First-principles data

tetragonal Rh5CuAl4 (110) in P4/mmm, no. 123, 4.2 Å thick | HSE06 hybrid DFT | computed bandgap energy 0.00 eV
monoclinic InGa5Te4S2 in Cm, no. 8, iodine on the tellurium site (site 3 of 4), 8.33% I doping | HSE06+D3(BJ) | computed largest energy gap near the Fermi level 0.956 eV | computed occupied-unoccupied gap 0.000 eV